Calculated properties

[RPBE ΔSCF on r2SCAN+rVV10 geometries] pristine Mo(110), N atom (in C8H24N4Ta; bonded to 2 C and Ta) of the adsorbed product of the step Ta(NMe2)5 → Ta(NMe2)4* + NMe2*, areal coverage of 0.89 per square nanometer (remark: not checked against measurements; the product may have lower forms; the hole is probably overscreened in this small cell; a charge-transfer final state, so the main line may lie higher): core-level N 1s binding-energy shift (relative to N bonded to 2 C and Ta in gaseous Ta(NMe2)5, a mean over 5 such atoms, after adding the adsorbate-free surface's work function) = 0.20 eV
[HSE06 ΔSCF on r2SCAN geometries] wurtzite AlN (space group P63mc), Sc on Al's site next to interstitial H, charge +1, atom: N with 1 H at 1.03 Å, 3 Al at 1.96 to 1.99 Å and 1 Sc at 2.13 Å, 1.0 Å from the defect (remark: such values missed their lab check): ΔBE(N 1s) vs. defect-free bulk = 2.15 eV
[PBEsol ΔSCF on r2SCAN+rVV10 geometries] pristine Cu(111), N atom (in H3N2; bonded to H and N, and to 2 Cu of the surface) of the adsorbed product of the step N2H4 → NHNH2* + H* (N2H4 dissociates at a bond to H), areal coverage of 1.14 per square nanometer (remark: not checked against measurements; the product may have lower forms): N 1s binding energy shift with respect to N bound to 2 H and another N in gaseous N₂H₄ (adsorbate-free surface's work function added) = -2.31 eV
[r2SCAN ΔSCF on r2SCAN+rVV10 geometries] α-cristobalite SiO2(101) with 2.4 OSiMe3 and 2.4 OH per nm², N atom (in a molecule with no bond to the surface; bonded to 2 C and Zr; one of 3 alike) of intact adsorbed ZrCp(NMe2)3, coverage 0.61 per nm² (remark: not checked against measurements; one of several forms of this termination): ΔBE N 1s vs. isolated ZrCp(NMe2)3 molecule (N bonded to 2 C and Zr, 3-atom average) = -0.74 eV, initial-state part of the N 1s shift (relative to N bonded to 2 C and Zr in gaseous ZrCp(NMe2)3, a mean over 3 such atoms) = -0.18 eV, final-state (screening) part of the N 1s shift (relative to N bonded to 2 C and Zr in gaseous ZrCp(NMe2)3, a mean over 3 such atoms) = -0.56 eV
[RPBE ΔSCF on r2SCAN+rVV10 geometries] pristine Co(0001), N atom (in CH3N; bonded to C, and to 3 Co of the surface) of the adsorbed product of the step NMe2* → NMe* + CH3* (earlier: NMe2 is adsorbed alone), areal coverage of 1.19 per square nanometer (remark: not checked against measurements; the product may have lower forms): core-level N 1s binding-energy shift (relative to N bonded to H and 2 C in gaseous HNMe2, after adding the adsorbate-free surface's work function) = -3.00 eV
[HSE06 ΔSCF on r2SCAN geometries] wurtzite gallium mononitride (space group P6₃mc), As_N–Ca_Ga complex, charge +3, atom: N with 1 As at 1.89 Å, 2 Ga at 1.94 to 1.96 Å and 1 Ca at 2.24 Å, 1.7 Å from the defect (remark: such values missed their lab check): ΔBE(N 1s) vs. defect-free bulk = 1.15 eV
[r2SCAN ΔSCF] monoclinic zirconium(IV) oxide, N_O–Ta_Zr complex, charge 0, on the O site with 4 Zr at 2.15 to 2.27 Å, atom: N with 1 Ta at 1.98 Å, 3 Zr at 2.18 to 2.29 Å and 1 O at 2.57 Å, part of the defect (remark: such values missed their lab check): N 1s binding energy minus that of nitrogen substituting for oxygen in charge state -1 = 0.54 eV, initial-state N 1s binding-energy shift with respect to the N_O defect with charge -1 = 0.56 eV, N 1s XPS shift due to final-state effects (referenced to nitrogen substituting for oxygen in the -1 charge state) = -0.02 eV
[r2SCAN ΔSCF on r2SCAN+rVV10 geometries] pristine Ag(111), N atom (in H3N2; bonded to H and N, and to 2 Ag of the surface) of the adsorbed product of the step N2H4 → NHNH2* + H* (N2H4 dissociates at a bond to H), areal coverage of 0.87 per square nanometer (remark: not checked against measurements; the product may have lower forms): N 1s binding energy shift with respect to N bound to 2 H and another N in gaseous N₂H₄ (adsorbate-free surface's work function added) = -3.60 eV, initial-state contribution to the N 1s core-level shift relative to N bonded to 2 H and N in gas-phase N₂H₄ (work function of the adsorbate-free surface added) = 0.56 eV, final-state term of the N 1s CLS (ref. N bound to 2 H and N in N₂H₄ gas, adsorbate-free surface WF added) = -4.16 eV
[PBEsol ΔSCF on r2SCAN+rVV10 geometries] amorphous HfO₂ surface with OH at an areal density of 6.7 nm⁻², N atom (in C11H24HfN3; bonded to 2 C and Hf; one of 2 alike) of reacted HfCp(NMe2)3 (split into C9H17HfN2 (on O) and C2H7N (with H from the slab, with no bond to the surface)), areal coverage of 0.84 per square nanometer (remark: not checked against measurements; one small patch, and a learned potential made the glass; other products may be lower): nitrogen 1s core-electron binding-energy shift relative to N bonded to 2 C and Hf in gaseous HfCp(NMe2)3, averaged over 3 such atoms = -1.57 eV
[HSE06 ΔSCF on r2SCAN+rVV10 geometries] H–Si(100)(2×1) with one Si–H bond per dimer atom, N atom (in C9H24HfN3; bonded to 2 C and Hf; one of 3 alike) of the adsorbed product of the step Si-H* + Hf(NEtMe)4 → Si-Hf(NEtMe)3* + HNEtMe, areal coverage of 0.85 per square nanometer (remark: not checked against measurements; the product may have lower forms): N 1s binding energy shift vs. N bound to 2 C and Hf in gaseous TEMAH = -0.03 eV
[r2SCAN ΔSCF on r2SCAN+rVV10 geometries] pristine Pd(111), N atom (bonded to 2 C and Si, and to Pd of the surface; one of 2 alike) of intact adsorbed SiMe2(NMe2)2, areal coverage of 0.95 per square nanometer (remark: not checked against measurements): work-function-corrected N 1s BE shift (adsorbate-free surface Φ added) relative to N bonded to 2 C and Si in gas-phase Me2Si(NMe2)2 = 0.76 eV, initial-state part of the N 1s shift (relative to N bonded to 2 C and Si in gaseous SiMe2(NMe2)2, after adding the adsorbate-free surface's work function) = 3.33 eV, final-state (screening) part of the N 1s shift (relative to N bonded to 2 C and Si in gaseous SiMe2(NMe2)2, after adding the adsorbate-free surface's work function) = -2.57 eV
[PBEsol ΔSCF on r2SCAN+rVV10 geometries] pristine wurtzite ZnO(10-10), N atom (in H3N2; bonded to 2 H and N, and to Zn of the surface) of the adsorbed product of the step N2H4 → NHNH2* + H* (N2H4 dissociates at a bond to H), areal coverage of 0.75 per square nanometer (remark: not checked against measurements; the product may have lower forms): ΔE_B(N 1s) relative to N coordinated by 2 H and one N in N₂H₄ gas = -0.44 eV
[PBEsol ΔSCF on r2SCAN+rVV10 geometries] (0001) face of beta-Si₃N₄ bearing 6.0 NH₂ and 6.0 NH species per square nanometre, N atom (in a molecule with no bond to the surface; bonded to H, C and Si; one of 2 alike) of intact adsorbed SiH2(NHtBu)2, areal coverage of 0.67 per square nanometer (remark: not checked against measurements): core-level N 1s binding-energy shift (relative to N bonded to H, C and Si in gaseous SiH2(NHtBu)2) = -1.40 eV
[r2SCAN ΔSCF on r2SCAN+rVV10 geometries] p(2×2) asymmetric-dimer reconstruction of clean Ge(100), N atom (bonded to 3 C, and to Ge of the surface) of intact adsorbed NMe3, areal coverage of 0.78 per square nanometer (remark: not checked against measurements): core-level N 1s binding-energy shift (relative to N bonded to 3 C in gaseous NMe3) = 0.86 eV, initial-state part of the N 1s shift (relative to N bonded to 3 C in gaseous NMe3) = 3.41 eV, final-state (screening) part of the N 1s shift (relative to N bonded to 3 C in gaseous NMe3) = -2.55 eV
[HSE06 ΔSCF on r2SCAN geometries] hexagonal boron nitride, Mg_B–Hᵢ complex, at the measured lattice, charge 0, atom: N with 2 B at 1.39 to 1.40 Å and 1 Mg at 1.91 Å, 1.6 Å from the defect (remark: such values missed their lab check): ΔBE(N 1s) vs. defect-free bulk = -2.26 eV
[PBEsol ΔSCF on HSE06 geometries] Si₃N₄-covered Si(001), N atom (bonded to 1 H at 1.02 Å and 2 Si at 1.71 to 1.76 Å; 3.2 Å from the defect's centre; 0.2 Å into the amorphous Si3N4 from the interface) at interstitial H (charge +1; 0.9 Å into the amorphous Si3N4 from the interface) in a stack (remark: atoms' shifts narrowly missed their lab check; one small model of the interface; a bond of the stack has broken): N 1s BE shift vs. the same atom without the defect = 2.21 eV, initial-state N 1s binding energy shift relative to the same atom in the defect-free structure = 1.64 eV, final-state (screening) contribution to the N 1s binding energy shift relative to the same atom in the defect-free structure = 0.57 eV
[PBEsol ΔSCF on HSE06 geometries] Si₃N₄/GaN (polar faces), N atom (bonded to 1 H at 1.02 Å and 3 Ga at 1.92 to 1.95 Å; 3.2 Å from the defect's centre; 1.0 Å into the GaN from the interface at the N face (000-1) of GaN) at a Si dangling bond (backed by three N) with added OH (charge 0; 1.4 Å into the amorphous Si3N4 from the interface at the N face (000-1) of GaN) in a stack (remark: atoms' shifts narrowly missed their lab check; one small model of the interface): N 1s XPS peak shift towards higher binding energy from the mean peak position inside defect-free GaN = 0.68 eV, initial-state N 1s CLS vs. the mean line of the defect-free GaN interior = 0.09 eV, core-hole screening term in the nitrogen 1s photoemission shift from the mean line inside the GaN before the defect is introduced = 0.59 eV
[CCSD(T) with a fixed core hole on r2SCAN+rVV10 geometries] gaseous trisilylamine (SiH3(NSi2H6)), N atom (bonded to 3 Si), isolated-molecule calculation: N 1s binding energy shift relative to N bonded to 3 H in gas-phase NH₃ = -1.69 eV
[PBEsol ΔSCF on r2SCAN+rVV10 geometries] pristine surface of amorphous InGaZnO₄, N atom (in C4H12HfN2; bonded to 2 C and Hf) of the adsorbed product of the step Hf(NMe2)3* → Hf(NMe2)2* + NMe2* (earlier: Hf(NMe2)4 dissociates at its bond to NMe2), areal coverage of 0.86 per square nanometer (remark: not checked against measurements; one small patch, and a learned potential made the glass; the product may have lower forms): N 1s binding energy shift relative to N bonded to 2 C and one Hf in gas-phase TDMAH = 0.11 eV